Calculated properties

| Formula | Symmetry | Theory | Calculated energy gap [eV] |
|---|---|---|---|
| Hf1 O56 Sc16 Si15 | R-3m, No. 166 | HSE06 hybrid DFT | 5.48 |
| Ag1 Nb2 Se4 | Cmce, No. 64 | HSE06 hybrid DFT | 0.43 |
| Ba2 Nb1 O6 Zr1 | R-3m, No. 166 | DD-r2SCANH with spin-orbit coupling | 0.62 |
| Mg2 Ni1 Zr1 | Cmcm, No. 63 | r2SCAN meta-GGA | 0.00 |
| Ti2WO7 | P21/m | HSE06 hybrid DFT | 0.00 |
| Rb1 Sb1 Sn1 | P6$_3$mc, No. 186 | DD-r2SCANH with spin-orbit coupling | 0.74 |
| CsKAgPO4 | Pnma | HSE06 hybrid DFT | 3.95 |
| Ag1 Cu1 Ga2 O4 | P-6m2, No. 187 | HSE06 hybrid DFT | 1.70 |